DFT results

compound  space group  system  theory  remark  result
tetragonal InSb$_{2}$O$_{4}$Br  P4/mmm  -  PBEsol  -  volume 15.5 Å³ per atom
Hf3ZrO8  P2/m  -  LDA  -  mean electron effective mass 0.86 electron masses
triclinic RaSnCl$_{3}$F$_{3}$  P1  -  HSE06  -  calculated band gap 5.00 eV
SiSSe  Ima2  -1% biaxial strain in the (010) plane  SCAN+rVV10  doubtful: it relaxed to a cell whose proportions differ from the given one's by over 8%  energy relative to the unstrained cell 0.935 meV/atom; mean in-plane stress, positive in tension -0.542 GPa